First-principles data

At the DFT-PBEsol level, Co1 Ga1 Rh1 Ti1 (space group F4̄3m, no. 216) (remark: not the ground state) shows a Debye temperature from elastic constants of 366.1 K.
At the DFT-PBEsol level, Cd2 Li2 Rb1 Te4 Tl1 (space group C222, no. 21) shows a Debye temperature from elastic constants of 140.4 K.
According to DFT-PBEsol, Pt2Cu7 (space group Immm) has a Debye temperature from elastic constants of 318.1 K.
According to DFT (r2SCAN), Ir4 Nb3 Ru5 (space group Pmmm, no. 47) has a Debye temperature from elastic constants of 455.1 K.
At the DFT-PBEsol level, Cu1 Ga1 Pd1 Pt1 (space group P4mm, no. 99) shows a Debye temperature from elastic constants of 302.4 K.
At the DFT (LDA) level, B2 PuS shows a Debye temperature from elastic constants of 262.3 K.
According to DFT-PBEsol, K1 S1 Sc1 Se1 (space group R3m, no. 160) has a Debye temperature from elastic constants of 345.4 K.
At the PET-OMat-S (machine-learned potential) level, Nb1 Sb1 Ti1 (space group Pnma, no. 62) shows a Debye temperature from elastic constants of 346.9 K.
At the DFT-PBEsol level, Al2 In1 O6 Sc1 (space group P3̄m1, no. 164) shows a Debye temperature from elastic constants of 677.2 K.
At the DFT (r2SCAN) level, Ag2 Cd1 Se2 Sn1 Te2 (space group C2, no. 5) shows a Debye temperature from elastic constants of 161.2 K.
At the SevenNet-l3i5 (machine-learned potential) level, Au1 O2 Sb1 (space group C2/m, no. 12) shows a Debye temperature from elastic constants of 177.7 K.
According to DFT-PBEsol, Cu3 Hf1 Ta2 Zn6 (space group Cmm2, no. 35) has a Debye temperature from elastic constants of 307.3 K.
At the DFT (r2SCAN) level, TaCoNi (space group Cmcm) shows a Debye temperature from elastic constants of 386.5 K.
According to vdW-DF3-opt2, Cs2 Na1 P1 (space group P6₃/mmc, no. 194) has a Debye temperature from elastic constants of 138.9 K.
According to PET-MAD-S 1.6 (machine-learned potential), Ga3 In2 P4 Sb1 (space group Cm, no. 8) has a Debye temperature from elastic constants of 323.1 K.
At the DFT-PBEsol level, Cs1 Sc1 Te2 (space group Ama2, no. 40) shows a Debye temperature from elastic constants of 85.34 K.
At the vdW-DF-cx level, Bi2 Cl1 In1 S4 (space group C2/m, no. 12) shows a Debye temperature from elastic constants of 257.2 K.
According to DFT (r2SCAN), Au2 In2 Sc3 Zn2 (space group Cm, no. 8) has a Debye temperature from elastic constants of 287.1 K.
According to DFT-PBEsol, Cu2CdGeS3Se (space group Cm) has a Debye temperature from elastic constants of 290.2 K.
At the DFT-PBEsol level, Ir2 Ta1 (space group Pnma, no. 62) shows a Debye temperature from elastic constants of 375.1 K.
According to PET-MAD-S 1.6 (machine-learned potential), Al5 In1 P2 Sb4 (space group Cm, no. 8) has a Debye temperature from elastic constants of 296.5 K.
At the DFT-PBEsol level, In1 Mg5 (space group Amm2, no. 38) shows a Debye temperature from elastic constants of 282.9 K.
According to DFT-PBEsol, Ru3Ga2B2 (space group Cmmm) (on the lattice of Ru3Al2B2) has a Debye temperature from elastic constants of 408.9 K.
According to DFT-PBEsol, ScGa3Al2N6 (space group C222) has a Debye temperature from elastic constants of 622.4 K.